{"formula": "isolated slab with 3 metal-atom layers built from bulk P21/c HfO2 in the (-111) orientation", "case": "clean slab with optimized in-plane lattice vectors, areas as cleaved", "xc": "r2SCAN+rVV10", "remark": "not checked against measurements", "average bond length d_avg in cation layer 1 from the surface (mean of both sides of the slab) [Å]": 2.095, "average bond length d_avg in cation layer 2 from the surface (mean of both sides of the slab) [Å]": 2.115}
{"formula": "isolated slab with 5 metal-atom layers built from bulk P21/c ZrO2 in the (111) orientation", "case": "clean surface", "xc": "r2SCAN+rVV10", "remark": "not checked against measurements", "average bond length d_avg in cation layer 1 from the surface (mean of both sides of the slab) [Å]": 2.115, "average bond length d_avg in cation layer 2 from the surface (mean of both sides of the slab) [Å]": 2.139, "average bond length d_avg in cation layer 3 from the surface (mean of both sides of the slab) [Å]": 2.140}